{"formula": "BiSbSe4", "sg": "P-1", "xc": "rev-vdW-DF2", "formation energy [eV/atom]": -0.23}
{"formula": "V2Sn3S3Se7", "sg": "P3m1", "xc": "rev-vdW-DF2", "formation energy [eV/atom]": -0.47}
{"formula": "Ba2AsBr", "sg": "R-3m", "xc": "rSCAN", "formation energy [eV/atom]": -1.92}
{"formula": "CdZrSi2O7", "sg": "C2, #5", "xc": "MS2", "remark": "doubtful: it includes the strain energy of another functional's geometry", "formation energy [eV/atom]": -2.81}
{"formula": "In2BSbAs2", "sg": "Imm2, #44", "xc": "OFR2", "remark": "doubtful: it includes the strain energy of another functional's geometry", "formation energy [eV/atom]": 0.08}
{"formula": "Hf2NbGa intermetallic", "sg": "Cmcm, #63", "xc": "PBEsol", "formation energy [eV/atom]": -0.27}
{"formula": "Li2InBS4", "sg": "Ama2, #40", "xc": "PBEsol", "formation energy [eV/atom]": -0.84}
{"formula": "Sn8Ge3Si5", "sg": "Pm, #6", "xc": "SG4", "remark": "doubtful: it includes the strain energy of another functional's geometry", "formation energy [eV/atom]": 0.12}